Calculated properties

[DFT (r2SCAN)] ScMgPd₂Ga₂ [P-3m1], (10-11)-oriented surface, outermost layer a half layer of Sc, subsurface Ga: mean of the two principal surface stresses (tension positive) = 1.7 N/m
[r2SCAN with HSE06 band edges] Al₇BN₈ [Cm], Ta_Al, site 4b at 0.34 0.24 0.17, in the growth that favours it most: charge-state -4 formation energy (EF at the VB maximum) = 23.24 eV
[DFT (r2SCAN)] BaAl₄S₇ [Pmn2₁], (100)-oriented surface, outermost layer AlS₂, subsurface Al₂S₂, from the bulk band edges: ionisation energy = 6.5 eV
[DFT (r2SCAN)] ZrMoO₅ [C2/c], (100)-oriented surface, outermost layer O, subsurface O and ZrMoO: O surface-atom displacement along the outward normal, referenced to the slab center = -0.10 Å
[DFT (r2SCAN)] Ge(SeO₃)₂ [P2₁/c], (001)-oriented surface, outermost layer O, subsurface Se: filled surface-state position with respect to the VB maximum = 0.94 eV, mean of the two principal surface stresses (tension positive) = 0.4 N/m
[DFT (r2SCAN)] CeMg [P4/mmm], (001)-oriented surface, outermost layer a half layer of Mg, subsurface Ce: Mg surface-atom displacement along the outward normal, referenced to the slab center = 0.02 Å
[r2SCAN with HSE06 band edges] MgSiAsP [Cc], As_P, in the growth that favours it most: energy of defect formation with the Fermi level at the gap centre = 0.02 eV
[DD-RSH-CAM] Sb₃O₄F [P2₁/c], Vac_F (remark: further charges may be stable): ε(-/+) − Ev = 3.47 eV, Ec − ε(-/+) = 1.46 eV
[r2SCAN+rVV10 with HSE06 band edges] wurtzite AlSb [P63mc], Be on Al's site: ε(-/0) − Ev = 0.05 eV, Ec − ε(-/0) = 1.59 eV
[PBE0] hexagonal La₂O₃ [P-3m1], Si_La-Vac_O associate: pair binding energy (Si_La[+] + Vac_O[2+] ⇌ (Si_La-Vac_O)[3+], isolated defects minus complex) = 0.32 eV, pair binding energy (Si_La[+] + Vac_O[+] ⇌ (Si_La-Vac_O)[2+], isolated defects minus complex) = 0.22 eV, pair binding energy (Si_La[+] + Vac_O[0] ⇌ (Si_La-Vac_O)[+], isolated defects minus complex) = 0.35 eV, pair binding energy (Si_La[-] + Vac_O[0] ⇌ (Si_La-Vac_O)[-], isolated defects minus complex) = 0.37 eV
[r2SCAN+rVV10 with HSE06 band edges] BaCuScTe₂Se [Cmcm], Cr_Sc: unpaired electron count at charge 0 = 3, unpaired electron count at charge -1 = 4
[r2SCAN+rVV10] ScSnSe3 [Cmc21]: layer thickness d (between outermost atomic centres) = 6.62 Å, repeat distance per layer in the bulk = 9.62 Å, shortest interlayer contact distance d_min = 3.80 Å
[r2SCAN with HSE06 band edges] Al₂GeSe [I-42d], Ho_Al: zero-phonon line energy E_ZPL for capture of an electron by the defect with charge +1 = 1.44 eV, structural relaxation energy after a defect of charge +1 captures an electron = 0.39 eV, average phonon energy for electron capture in charge state +1 = 24 meV, classical activation energy for non-radiative electron capture by a centre of charge +1 = 0.71 eV, peak emission energy Eem for electron capture at charge +1 (if radiative) = 1.05 eV, full width at half maximum of the emission band at 300 K for electron capture at charge +1 = 0.35 eV
[DFT (r2SCAN)] YRh₂Si₂ [I4/mmm], (101)-oriented surface, outermost layer a half layer of Y, subsurface Rh: Y surface-atom displacement along the outward normal, referenced to the slab center = -0.26 Å
[hybrid DFT (HSE06)] 1T-HfS₂ [P-3m1], Hfᵢ (remark: further charges may be stable): ε(0/+) − Ev = 1.83 eV, Ec − ε(0/+) = 0.02 eV
[DFT (r2SCAN)] NiPdAs [P-62m], (0001) surface, ending in Pd3As over Ni3As2: E_vac − EF = 4.6 eV